DFT results

We ran HISS on an interstitial O2 molecule in amorphous InGaZnO4 (cooled at 270 K/ps) (at a site beside a void where it rests at charge 0 as a triplet O2 molecule, with O bonded to no metal, and O bonded to no metal) (remark: a learned potential made the glass; not checked against measurements, and a related check on crystals missed; one site in one model; includes a lasting rearrangement of the glass) and found that its (0/2−) thermodynamic transition level below the conduction band edge is 0.89 eV, its (0/1−) thermodynamic transition level below the conduction band edge is 1.08 eV and its (1−/2−) thermodynamic transition level below the conduction band edge is 0.70 eV.